[GGA-PBEsol] ordered W0.5Mo0.5O3 in P2_1 (remark: doubtful): average distance from each atom to its closest neighbor = 1.786 angstrom